Simulation summary

formula; space group; system; functional; remark; result
gas-phase reaction Zr(OiPr)4 → Zr(OH)(OiPr)3 + propene; -; -; ωB97M(2)//PBE0-D3(BJ); not checked against measurements; activation enthalpy at 298 K (one step) 268.2 kJ/mol
Mo; Im-3m; interstitial S at the 1/2⟨111⟩ edge dislocation, Burgers vector 1/2⟨111⟩, line along ⟨112⟩, glide plane (110), one defect per 7.7 Å of line; GGA-PBEsol; the same calculation in r2SCAN missed its lab check in other metals; binding energy to the dislocation (positive if they attract) 4.68 eV
ZnO in the B4 (wurtzite) structure; -; (0001) film at -2% biaxial strain, uniform polarization reversal through the layered hexagonal structure; DFT-LDA; -; spontaneous polarization (half the charge switched along c) 97.3 μC/cm²
amorphous InGaZnO4 of low density (4.75 g/cm³); -; "O atom (bonded to 2 In and 2 Zn; to 1 In and 2 Zn without the defect; 3.78 Å from the defect) at interstitial H (charge -1; as a hydroxyl; nearest metals Ga at 2.5 Å, Zn at 2.7 Å, In at 2.8 Å, In at 3.1 Å and In at 3.1 Å)"; r²SCAN; "not checked against measurements; a learned potential made the glass; metals trap two of the electrons, and in HSE06 such forms are almost never as stable as charge +1; includes a lasting rearrangement of the glass; without the cell's charged background, about 0.2 eV higher per unit of positive charge; with the core hole its sign may differ"; "initial-state O 1s binding-energy shift (relative to its element's mean in the defect-free film) 0.04 eV; initial-state O 1s binding-energy shift (relative to the same atom without the defect) 0.27 eV"
gaseous Zr(CH2SiMe3)(NMe2)3; -; -; PBE0-D3(BJ); -; "dipole moment 2.12 D; HOMO energy -6.04 eV; computed HOMO-LUMO gap 5.68 eV; zero-point energy 997.6 kJ/mol; standard entropy at 298 K 710 J/(mol K); harmonic wavenumber of the strongest infrared band 2968 cm-1"
amorphous InZnO_x (In/Zn = 1/2); -; "O atom (neighbours Zn at 2.07 Å (which has 4 O), In at 2.08 Å (5 O), In at 2.11 Å (6 O), Zn at 2.21 Å (5 O); 2.52 Å from the defect) at interstitial H (charge 0; as H on metal; nearest metals Zn at 1.7 Å, Zn at 1.8 Å, Zn at 2.9 Å, In at 3.1 Å and Zn at 3.2 Å)"; r²SCAN; "a learned potential made the glass; this form is never the stable one in HSE06"; "net s spin on the atom (in its PAW sphere) 0.004 electrons; net p spin on the atom (in its PAW sphere) 0.085 electrons"
a 5-atom Co cluster on monolayer MoSe2; -; lowest form found, unreacted with the surface; rev-vdW-DF2; "the same calculation in r2SCAN+rVV10 missed its lab check; rests on an intact structure that is metastable against reacting with the surface"; "binding energy per atom against isolated adatoms (positive if bound) 0.74 eV; energy to detach one atom as an isolated adatom 1.05 eV; energy per atom relative to the bulk metal 2.11 eV; binding energy per atom against free atoms (positive if bound) 3.06 eV; energy to split into adsorbed clusters of 3 and 2 atoms 1.65 eV"
aqueous conversion of [Fe(C2H4NO2)2(H2O)2]⁺ (octahedral, sextet, ligand bound by 2 amine N and 2 carboxyl O) to [Fe(C2H4NO2)(C2H5NO2)(OH)(H2O)3]⁺ (octahedral, sextet, ligand bound by 1 amine N and 1 carboxyl O, protonated at amine N); -; "balanced by liquid water; ligand, in any protonation state: glycinate"; LC-ωPBE-D3(BJ)/SMD//B3LYP-D4 with no outer waters; not checked against measurements; standard Gibbs energy change at 25 °C 38.3 kJ/mol
freestanding (001)-oriented Hf0.5Zr0.5O2 thin film 6 cation layers thick, cut from the ferroelectric orthorhombic Pca2_1 phase; -; polar axis c, Hf and Zr in alternate planes, 1×2 cell, with 1 × (F⁻ added on the positive face and O replaced by F on the negative face) per 53 Å² cell; LDA on r²SCAN+rVV10 geometries; not checked against measurements; "energy of the crystal that it was cut from relative to the bulk monoclinic (P21/c) phase 43.9 meV per cation; vacuum level at the polarization's positive face minus that at its negative face -0.10 eV"
initially clean Ir(111) after adsorption of 1.3 Cl atoms per nm²; -; 0.76 nm² cell; r²SCAN+rVV10; from a provisional projection; "mean ICOHP of the intact back bonds to Ir before the modification (surface Ir bonded to 1 Cl of the added atoms) -1.53 eV; mean ICOHP of the intact back bonds to Ir after the modification (surface Ir bonded to 1 Cl of the added atoms) -1.44 eV"
w-GaN:B with B at 8.33% of cation sites; -; (0001) film at +3% biaxial strain, one quasi-random Ga44B4N48 cell; r²SCAN; not checked against measurements; "lattice constant a 3.226 Å; lattice constant c 5.031 Å"
reaction Al(CH3)3Cl* + TiCpCl2* → Ti(CH3)CpCl2* + Al(CH3)2Cl* on Al-terminated Al3Ti(110); -; -; optB88-vdW//rev-vdW-DF2; "the same calculation in rev-vdW-DF2 missed its lab check; only an estimate, as no saddle converged"; activation barrier from the separately adsorbed reactants 1.41 eV
an adlayer of CH on Al/Sc-terminated Al3Sc(111); -; 1.16 nm² cell; rev-vdW-DF2; lies above a mixture of thinner and denser layers in rev-vdW-DF2; "work function (5.2 per nm²) 3.97 eV; mean Bader charge per adsorbate (5.2 per nm²) -2.12 e"
clean Si-Co-Si trilayer-terminated CoSi2(111); -; C atom (bonded to 2 H, O and C) of intact adsorbed EtOH, coverage 0.91 per nm²; r²SCAN ΔSCF on r²SCAN+rVV10 geometries; its lab check passed, but had no case like this; core-level C 1s binding energy (from the Fermi level, calibrated to one measured line) 286.86 eV
interstitial H in non-crystalline In-Zn oxide of metal ratio In:Zn = 2:1; -; 168-atom sample no. 4, Fermi level at the conduction band minimum, against ½H2; r²SCAN; "a learned potential made the glass; the activation energy is too high, to judge by measurements"; lowest formation energy plus long-range migration barrier (charge +1) -0.36 eV
(101) surface of α-cristobalite SiO2 with a single-silanol density of 4.9 nm⁻²; -; "O atom (in C5MoO5; bonded to C) of the adsorbed product of the step Mo(CO)6 → Mo(CO)5* + CO, coverage 0.61 per nm²"; PBEsol ΔSCF on r²SCAN+rVV10 geometries; "not checked against measurements; the product may have lower forms"; core-level O 1s binding-energy shift (relative to O bonded to C in gaseous hexacarbonylmolybdenum) -1.75 eV